Simulation summary

We ran optB86b-vdW on Al2In2PAs3 (space group R3m) (remark: doubtful: it includes the strain energy of another functional's geometry) and found that its heat of formation is -0.33 eV atom⁻¹.
When GaCa3O (space group Pm-3m) is calculated with optB88-vdW, the heat of formation is -1.58 eV atom⁻¹.
We ran AM05 on BiAuPt6 (space group Fm-3m) (remark: doubtful: it includes the strain energy of another functional's geometry) and found that its heat of formation is 0.04 eV atom⁻¹.
When MoTaW4 (space group Cmmm) is calculated with DFT (r2SCAN), the heat of formation is -0.06 eV atom⁻¹.
When Cd3S2Te (space group I-4m2) is calculated with DFT (LDA), the heat of formation is -0.55 eV atom⁻¹.
We ran MACE-MPA-0 (machine-learned potential) on AlSnSe (space group P4/nmm) and found that its heat of formation is -0.07 eV atom⁻¹.
When Sc2Au4Cu2B (space group I4/mmm) is calculated with DFT (r2SCAN), the heat of formation is -0.27 eV atom⁻¹.
We ran PET-MAD-S 1.6 (machine-learned potential) on Ga4N2AsSb (space group Pmm2) and found that its heat of formation is -0.07 eV atom⁻¹.
We ran SevenNet-l3i5 (machine-learned potential) on Na5HBr3F (space group Cm) and found that its heat of formation is -1.50 eV atom⁻¹.
We ran r²SCAN+SOC on Na3Ir3SeS5 (space group Cm) and found that its heat of formation is -0.84 eV atom⁻¹.
We ran PET-MAD-S 1.6 (machine-learned potential) on ZrTaC2 (space group P-6) and found that its heat of formation is -0.25 eV atom⁻¹.
We ran MACE-MPA-0 (machine-learned potential) on Ga2AgCa3 (space group P4/mmm) and found that its heat of formation is -0.41 eV atom⁻¹.
We ran DFT (LDA) on TiV4C4 (space group I4/m) (remark: doubtful: it includes the strain energy of another functional's geometry) and found that its heat of formation is -0.65 eV atom⁻¹.
When InHBrI (space group R3m) is calculated with rVV10, the heat of formation is -0.28 eV atom⁻¹.
We ran BEEF-vdW on TaIrGa5 (space group P4/mmm) and found that its heat of formation is -0.14 eV atom⁻¹.
When SnHgCu2TeSe3 (space group Cm) is calculated with AM05 (remark: doubtful: it includes the strain energy of another functional's geometry), the heat of formation is -0.22 eV atom⁻¹.
We ran DFT (PBEsol) on ScLaGeO5 (space group C2/c) and found that its heat of formation is -2.94 eV atom⁻¹.
We ran PET-OMAD-S (machine-learned potential) on AlGa3Ba (space group I4mm) and found that its heat of formation is -0.40 eV atom⁻¹.
When SnAuAg (space group I4mm) is calculated with AM05, the heat of formation is -0.09 eV atom⁻¹.
When Sc3In2N5 (space group R3m) is calculated with DFT (PBEsol), the heat of formation is -1.01 eV atom⁻¹.
We ran MACE-MPA-0 (machine-learned potential) on SnCd4Te5 (space group R-3m) and found that its heat of formation is -0.32 eV atom⁻¹.
We ran DFT (r2SCAN) on Zr2NaAsTe2 (space group R-3m) and found that its heat of formation is -1.24 eV atom⁻¹.
We ran optB88-vdW on Mg2SrBaSeS3 (space group Pmm2) and found that its heat of formation is -2.07 eV atom⁻¹.
We ran OFR2 on InAg2Ba2 (space group Immm) and found that its heat of formation is -0.35 eV atom⁻¹.
We ran DFT (PBEsol) on Ag2NaLiI4 (space group I-42m) and found that its heat of formation is -0.85 eV atom⁻¹.
We ran DFT (LDA) on AlIn4N2As3 (space group R3m) (remark: doubtful: it includes the strain energy of another functional's geometry) and found that its heat of formation is -0.12 eV atom⁻¹.
We ran DFT (PBEsol) on Sn2Pb3SeTe4 (space group I4mm) and found that its heat of formation is -0.36 eV atom⁻¹.
We ran DFT (r2SCAN) on AlAg6In (space group P-6m2) and found that its heat of formation is -0.03 eV atom⁻¹.
We ran r²SCAN+D3(BJ)-ATM on In6Cd4O12Te (space group I-43m) (remark: doubtful: it includes the strain energy of another functional's geometry) and found that its heat of formation is -1.38 eV atom⁻¹.
We ran LAK on Cu3Ag3Al2 (space group P-62m) (remark: doubtful: it includes the strain energy of another functional's geometry) and found that its heat of formation is -0.01 eV atom⁻¹.
When ReTi2Hf (space group Immm) is calculated with MACE-MPA-0 (machine-learned potential), the heat of formation is -0.26 eV atom⁻¹.
We ran r²SCAN+D3(BJ)-ATM on elpasolite ScNaCs2Br6 and found that its heat of formation is -2.21 eV atom⁻¹.